Computed values

We ran r2SCAN on CoNi₂ (I4/mmm) ((001) biaxial strain, ε = -1%) and found that its lowest optical phonon at the zone centre (negative if imaginary) is 183.6 cm⁻¹.
We ran HSE06 on BaAu₃Ga₂ (P6/mmm) (using the BaPd₃Ga₂ cell parameters) and found that its lowest optical phonon at the zone centre (negative if imaginary) is 48.80 cm⁻¹.
When BaYB2O6 (R-3) (on the lattice of BaScB2O6) is calculated with SevenNet-0 (machine-learned potential), the lowest optical phonon at the zone centre (negative if imaginary) is -28.49 cm⁻¹.
When NaLiCuPS₄ (I4̄) is calculated with PBEsol, the lowest optical phonon at the zone centre (negative if imaginary) is 65.26 cm⁻¹, the mean electronic relative permittivity is 5.768, the long-wavelength refractive index (mean over directions) is 2.402 and the birefringence (extraordinary less ordinary index) is 0.000.
We ran PBEsol on Ba5Ta4O15 (P-3m1) and found that its lowest optical phonon at the zone centre (negative if imaginary) is 64.75 cm⁻¹.
When LuScGe2 (Amm2) is calculated with PBEsol, the lowest optical phonon at the zone centre (negative if imaginary) is 101.9 cm⁻¹, the electron-phonon coupling constant λ is 0.264 and the electrons' mean free path at 300 K is 8.542 nm.
When AlB2N3 (P63mc) (-1.5% biaxial strain in the (0001) plane) is calculated with PBEsol, the lowest optical phonon at the zone centre (negative if imaginary) is 116.2 cm⁻¹, the mean lattice thermal conductivity at 300 K is 149.1 W/(m K), the lattice thermal conductivity across the c axis at 300 K is 180.7 W/(m K), the lattice thermal conductivity along the c axis at 300 K is 86.03 W/(m K) and the mean lattice thermal conductivity at 300 K with a single isotope of each element is 161.5 W/(m K).
When Pd₃In (Pm3̄m) (+1.5% biaxial (111) strain at constant perpendicular cell length) is calculated with PBEsol, the lowest optical phonon at the zone centre (negative if imaginary) is 115.0 cm⁻¹.
When In₃N₂P (P3m1) (uniaxial strain ∥ [112̄0]: +3%) is calculated with PBEsol, the lowest optical phonon at the zone centre (negative if imaginary) is 33.82 cm⁻¹.
We ran r2SCAN on CrIr3 (Pm-3m) (+1% uniaxial strain along [111]) and found that its lowest optical phonon at the zone centre (negative if imaginary) is 124.7 cm⁻¹.
We ran PBEsol on Cs2CaCl2I2 (I4/mmm) and found that its lowest optical phonon at the zone centre (negative if imaginary) is 29.12 cm⁻¹, its mean electronic relative permittivity is 3.118, its long-wavelength refractive index (mean over directions) is 1.766 and its birefringence (extraordinary less ordinary index) is 0.024.
When Ba₂MgIn₃ (Cm) (at 0.5 GPa) is calculated with MACE-MPA-0 (machine-learned potential), the lowest optical phonon at the zone centre (negative if imaginary) is 55.12 cm⁻¹.